DFT results

| Crystal | Space group | System | Functional | Remark | Net magnetic moment [μB/atom] |
|---|---|---|---|---|---|
| FePt4Ni3(100) surface | I4/mmm, tetragonal | 3.8 Å film | HSEsol | - | 1.0 |
| Y2TiMnGa2B | Cm, monoclinic | - | TASK | - | 0.4 |
| CrPO5 | P4/n, tetragonal | - | r2SCAN | - | 0.1 |
| melilite-type Be2Pr2GeO7 | - | - | HSE06 | not the ground state | 0.3 |
| LaFeGe3(100) surface | I4mm, tetragonal | 6.5 Å film | PBEsol | - | 0.3 |
| La8PdSn2 | - | (001) film, about 13 Å thick (on the ordered crystal's own axes), with Ce for the outermost La | PBEsol | - | 0.1 |
| ordered Zr0.5Ti0.5Pd | - | (110)-oriented film, about 13 Å thick (on the ordered crystal's own axes), with Zn for the outermost Pd | PBEsol | - | 0.2 |
| Rh4Ni3Ge(100) surface | I4/mmm, tetragonal | 7.6 Å film | HSE06 | - | 0.7 |